{"formula": "reaction MeCpH* → (MeCp)* + H* on Al-terminated D023-ZrAl3(110)", "case": "MeCpH: 1-methylcyclopentadiene", "xc": "optB88-vdW//rev-vdW-DF2", "remark": "the same calculation in rev-vdW-DF2 missed its lab check", "intrinsic activation energy of the surface step, from the adsorbed reactant [eV]": 0.97, "apparent activation energy relative to the gas-phase reactant [eV]": -0.25}